First-principles data

We ran r2SCAN+rVV10 with HSE06 band edges on vanadium (V, which isn't a vacancy) on Al's site in AlSb (F-43m) (remark: spin-orbit coupling matters here, and is left out; less sure for a partly filled d or f shell; this method missed its lab check) and found that its (−1/0) defect level above the top of the valence band is 1.22 eV and its (−1/0) defect level below the bottom of the conduction band is 0.54 eV. We ran DD-r2SCAN on the Li–Fe complex (LiGa–FeGa) in GaN (in its lowest form at each charge) (remark: its two charges lie on unlike sites or axes; not checked against measurements) and found that its (−2/−1) defect level above the top of the valence band is 1.59 eV, its pressure coefficient of ε(-1/-2) − E_V is 2 meV/GPa and its pressure dependence of the (-1/-2) level depth below E_C, d(E_C − E_T)/dP is 35 meV/GPa. When the Pt–Ga complex (PtSi–GaSi) in Si (in its lowest form at each charge) is calculated with r2SCAN (remark: the spin is unsure), the (−1/0) defect level above the top of the valence band is 0.63 eV, the pressure coefficient of ε(0/-1) − E_V is -4 meV/GPa and the pressure dependence of the (0/-1) level depth below E_C, d(E_C − E_T)/dP is -13 meV/GPa. We ran DD-r2SCAN on a substitutional Co atom (CoC) in C (Fd-3m, #227) (net spin 0 μB at charge +1 and 1 μB at charge 0) and found that its (0/+1) defect level above the top of the valence band is 1.99 eV and its (0/+1) defect level below the bottom of the conduction band is 3.59 eV. When vanadium (V, which isn't a vacancy) on Ge's site in rutile GeO2 (P42/mnm) (net spin 1 μB at charge 0 and 2 μB at charge -1) is calculated with DD-r2SCAN, the (−1/0) defect level above the top of the valence band is 2.96 eV and the (−1/0) defect level below the bottom of the conduction band is 2.04 eV. When a vacancy of Si next to interstitial H in α-quartz SiO2 (P3221) (net spin 2 μB at charge +1 and 1 μB at charge 0) is calculated with DD-r2SCAN, the (0/+1) defect level above the top of the valence band is 4.04 eV and the (0/+1) defect level below the bottom of the conduction band is 6.54 eV. When Br on F's site in orthorhombic YF3 (Pnma) (on the 4c site with 3 Y + 8 F neighbours at a mean 2.63 Å) is calculated with DD-RSH-CAM (remark: the carriers may be the host's own; a charge may not be stable; the host's gap may be too wide), the (−4/−3) defect level above the top of the valence band is 12.36 eV and the (−4/−3) defect level below the bottom of the conduction band is 1.16 eV. We ran HSE06 on the Mg–C complex (MgHf–CO) in ordered Hf0.5Zr0.5O2 (Pc, #7) (an ordered alloy, in its lowest form at each charge) (remark: not checked against measurements) and found that its (−1/+2) defect level above the top of the valence band is 3.66 eV, its pressure coefficient of ε(+2/-1) − E_V is 3 meV/GPa and its pressure dependence of the (+2/-1) level depth below E_C, d(E_C − E_T)/dP is 8 meV/GPa. We ran r2SCAN+rVV10 with HSE06 band edges on interstitial O (O_{i}) in galena (PbS) (remark: a lower state may be missing; spin-orbit coupling matters here, and is left out; this method missed its lab check) and found that its (−2/0) defect level above the top of the valence band is 0.23 eV and its (−2/0) defect level below the bottom of the conduction band is 0.57 eV. We ran HISS on a vanadium dopant on a Mg site in MgO (net spin 2 μB at charge +1 and 3 μB at charge 0) (remark: this method missed its lab check) and found that its (0/+1) defect level above the top of the valence band is 4.18 eV and its (0/+1) defect level below the bottom of the conduction band is 3.64 eV. We ran HSE06 on Pd on Ga's site in GaAl7N8 (Cm) (an ordered alloy) (remark: less sure for a partly filled d or f shell; the host's gap may be too narrow) and found that its (0/+1) defect level above the top of the valence band is 1.06 eV, its (0/+1) defect level below the bottom of the conduction band is 4.17 eV, its (−1/0) defect level above the top of the valence band is 2.48 eV, its (−1/0) defect level below the bottom of the conduction band is 2.75 eV, its (−2/−1) defect level above the top of the valence band is 3.50 eV and its (−2/−1) defect level below the bottom of the conduction band is 1.73 eV. When the O self-interstitial (O_{i}) in hexagonal La2O3 (net spin 0 μB at charge 0 and 1 μB at charge -1, in a metastable form at charge 0) is calculated with HSE06 (remark: one charge is never the lowest (negative U)), the (−1/0) defect level above the top of the valence band is 2.20 eV and the (−1/0) defect level below the bottom of the conduction band is 3.04 eV. We ran r2SCAN on a Sb dopant on an Al site (SbAl) in rhombohedral LaAlO3 (net spin 1 μB at charge +1 and 0 μB at charge 0) (remark: one charge is never the lowest (negative U); this method missed its lab check) and found that its (0/+1) defect level above the top of the valence band is 3.14 eV and its (0/+1) defect level below the bottom of the conduction band is 1.25 eV. We ran DD-RSH-CAM on a Na dopant on a Ti site (NaTi) in rutile TiO2 (P42/mnm, #136) and found that its (−1/+1) defect level above the top of the valence band is 1.07 eV, its (−1/+1) defect level below the bottom of the conduction band is 3.04 eV, its (−3/−1) defect level above the top of the valence band is 1.15 eV and its (−3/−1) defect level below the bottom of the conduction band is 2.96 eV. We ran HSE06 on the H–Sc complex (H_{i}–Sc_{Si}) in 4H-SiC (on the quasi-cubic site of Si, net spin 1 μB at charge -1 and 0 μB at charge -2, in a metastable form at charge -1) (remark: one charge is never the lowest (negative U)) and found that its (−2/−1) defect level above the top of the valence band is 1.32 eV and its (−2/−1) defect level below the bottom of the conduction band is 1.82 eV. We ran G₀W₀@r2SCAN + r2SCAN relaxation energies on a Ru dopant on a Zn site (RuZn) in ordered Mg0.25Zn0.75Se (P-43m, #215) (an ordered alloy) (remark: less sure for a partly filled d or f shell; the host's gap may be too narrow; not converged with the cell's size; not checked against measurements) and found that its (+1/+2) defect level above the top of the valence band is 0.78 eV. When interstitial P in Ge4Se3S (P-1) (an ordered alloy) is calculated with HSE06 (remark: a lower state may be missing; this method missed its lab check), the (−1/+1) defect level above the top of the valence band is 0.19 eV and the (−1/+1) defect level below the bottom of the conduction band is 1.27 eV. We ran dielectric-dependent range-separated hybrid r2SCAN on an adatom of Re on free-standing monolayer 2H-WS2 (remark: the same atoms are lower as another defect; such values missed their lab check) and found that its (0/+1) defect level above the top of the valence band is 1.43 eV, its (0/+1) defect level below the bottom of the conduction band is 1.50 eV, its position of the +1/0 defect transition level relative to E_vac is -5.00 eV, its (−1/0) defect level above the top of the valence band is 2.15 eV, its (−1/0) defect level below the bottom of the conduction band is 0.77 eV and its position of the 0/-1 defect transition level relative to E_vac is -4.28 eV. We ran PBEsol on r2SCAN geometries on an extra Y atom in porous OSG (SiCOH) with CH3:Si = 2:3 (mean over cells' lowest sites) (remark: not checked against measurements; the glass is a bond-switching model) and found that its (+1/+2) defect level above the top of the valence band is 0.77 eV and its (0/+1) defect level above the top of the valence band is 4.54 eV. We ran DD-r2SCAN on the H–Ti complex (H_{i}–Ti_{Si}) in beta-Si3N4 (in its lowest form at each charge) (remark: not checked against measurements) and found that its (−1/0) defect level above the top of the valence band is 3.67 eV, its pressure coefficient of ε(0/-1) − E_V is -5 meV/GPa and its pressure dependence of the (0/-1) level depth below E_C, d(E_C − E_T)/dP is 19 meV/GPa. We ran HISS on a Ni dopant on a Sn site (NiSn) in rutile SnO2 (net spin 1 μB at charge +1 and 0 μB at charge 0) (remark: this method missed its lab check) and found that its (0/+1) defect level above the top of the valence band is 1.04 eV and its (0/+1) defect level below the bottom of the conduction band is 3.01 eV. When Cl on O's site in monoclinic ZrO2 (P21/c) (on the O site with 3 Zr neighbours at a mean 2.09 Å, net spin 0 μB at charge +1 and 1 μB at charge 0) is calculated with HISS (remark: this method missed its lab check), the (0/+1) defect level above the top of the valence band is 5.59 eV and the (0/+1) defect level below the bottom of the conduction band is 0.54 eV. We ran DD-RSH-CAM on a Mg dopant on a Si site (MgSi) in zircon-type ZrSiO4 and found that its (+1/+2) defect level above the top of the valence band is 1.84 eV and its (+1/+2) defect level below the bottom of the conduction band is 6.16 eV. We ran HSE06 on a C dopant on a Mg site (CMg) in ordered Mg0.75Cd0.25Te (P-43m, #215) (an ordered alloy) (remark: spin-orbit coupling matters here, and is left out; the host's gap may be too narrow) and found that its (+1/+2) defect level above the top of the valence band is 0.70 eV, its (+1/+2) defect level below the bottom of the conduction band is 2.05 eV, its (0/+1) defect level above the top of the valence band is 1.08 eV, its (0/+1) defect level below the bottom of the conduction band is 1.67 eV, its (−1/0) defect level above the top of the valence band is 2.09 eV and its (−1/0) defect level below the bottom of the conduction band is 0.66 eV.